DFT results

NiGeF6 [No. 148], at T = 300 K
functional: r2SCAN+U
median mean free path of heat-carrying phonons: 29 nm
median speed of heat-carrying phonons: 3.3 km/s
median lifetime of the phonons responsible for heat conduction: 9.4 ps

Sc5Ge4 [Pnma], at 600 K
functional: DFT (r2SCAN)
median mean free path of heat-carrying phonons: 9.7 nm
median speed of heat-carrying phonons: 2.8 km/s
median lifetime of the phonons responsible for heat conduction: 3.1 ps

K2PtC2 [P-3m1], at 600 K
functional: DFT (r2SCAN)
median mean free path of heat-carrying phonons: 11 nm
median speed of heat-carrying phonons: 5.6 km/s
median lifetime of the phonons responsible for heat conduction: 3.7 ps

CdAl4As4Se [No. 160], at T = 300 K
functional: DFT (r2SCAN)
median mean free path of heat-carrying phonons: 80 nm
median speed of heat-carrying phonons: 2.4 km/s
median lifetime of the phonons responsible for heat conduction: 36 ps

Ba2MnAs2 [No. 72], at T = 300 K
functional: r2SCAN+rVV10
median mean free path of heat-carrying phonons: 25 nm
median speed of heat-carrying phonons: 1.8 km/s
median lifetime of the phonons responsible for heat conduction: 11 ps

BaMgO2 [No. 63], at T = 300 K
functional: DFT (r2SCAN)
median mean free path of heat-carrying phonons: 21 nm
median speed of heat-carrying phonons: 2.9 km/s
median lifetime of the phonons responsible for heat conduction: 8.0 ps

Ba3LaYS6 [No. 167], at T = 600 K
functional: r2SCAN+rVV10
median mean free path of heat-carrying phonons: 13 nm
median speed of heat-carrying phonons: 2.4 km/s
median lifetime of the phonons responsible for heat conduction: 5.0 ps

BaMnPtO6 [P312], at 300 K
functional: DFT (r2SCAN)
median mean free path of heat-carrying phonons: 21 nm
median speed of heat-carrying phonons: 2.4 km/s
median lifetime of the phonons responsible for heat conduction: 10 ps

Cd2TeS [I-42d], at 300 K
functional: r2SCAN+rVV10
median mean free path of heat-carrying phonons: 150 nm
median speed of heat-carrying phonons: 1.8 km/s
median lifetime of the phonons responsible for heat conduction: 83 ps

Mg3Ta2O8 [No. 64], at T = 600 K
functional: DFT (r2SCAN)
median mean free path of heat-carrying phonons: 34 nm
median speed of heat-carrying phonons: 3.1 km/s
median lifetime of the phonons responsible for heat conduction: 9.5 ps

K3BP2 [No. 15], at T = 300 K
functional: r2SCAN+rVV10
median mean free path of heat-carrying phonons: 11 nm
median speed of heat-carrying phonons: 2.5 km/s
median lifetime of the phonons responsible for heat conduction: 3.6 ps

Ba2ZnS3 [No. 62], at T = 300 K
functional: r2SCAN+rVV10
median mean free path of heat-carrying phonons: 34 nm
median speed of heat-carrying phonons: 2.2 km/s
median lifetime of the phonons responsible for heat conduction: 13 ps

BaMgZnS3 [No. 63], at T = 300 K
functional: DFT (r2SCAN)
median mean free path of heat-carrying phonons: 9.4 nm
median speed of heat-carrying phonons: 2.2 km/s
median lifetime of the phonons responsible for heat conduction: 4.7 ps

stannic selenide [No. 122], at T = 600 K
functional: r2SCAN+rVV10
median mean free path of heat-carrying phonons: 8.5 nm
median speed of heat-carrying phonons: 1.4 km/s
median lifetime of the phonons responsible for heat conduction: 5.6 ps

ordered CdTe0.2S0.8 [No. 160], at T = 300 K
functional: r2SCAN+rVV10
median mean free path of heat-carrying phonons: 28 nm
median speed of heat-carrying phonons: 1.5 km/s
median lifetime of the phonons responsible for heat conduction: 19 ps

BiCd2SbO6 [No. 146], at T = 300 K
functional: DFT (r2SCAN)
median mean free path of heat-carrying phonons: 37 nm
median speed of heat-carrying phonons: 2.3 km/s
median lifetime of the phonons responsible for heat conduction: 11 ps